First-principles data

At the r2SCAN+rVV10 level, a surface Al atom (bonded to 3 N, and to Cl of the adsorbate; 1.7 Å below the adsorbate-free surface's top heavy atom) beside reacted SiH2Cl2 (split into ClH2Si (on Al and F) and Cl (on Al)) on partially F-terminated AlN(0001) (three F to every four top Al atoms) (adsorbed at a surface density of 1.00 × 10¹⁴ per cm²) (remark: the slab has an unscreened polarization field; other products may be lower) shows a shortest bond length Al-N of 1.90 Å, a longest bond length Al-N of 1.92 Å and a bond length Al-Cl (to the adsorbate) of 2.12 Å.